Q: What does PBEsol give for Ba2FeCd (R3m)?
A: The density is 4.817 g/cm³, the mean distance to the nearest neighbour is 3.044 Å, the lattice constant a is 4.607 Å, the lattice constant c is 24.92 Å and the mean distance from the Cd site to its 3 nearest neighbours is 2.660 Å.